rev-vdW-DF2 gives Si-Si bond scission in adsorbed Si2 to give 2 Si* on Mo(110) (remark: this method missed its lab check; the saddle is mainly another motion than the bond's breaking) an activation energy (Ea) relative to the adsorbed reactant state of 0.70 eV.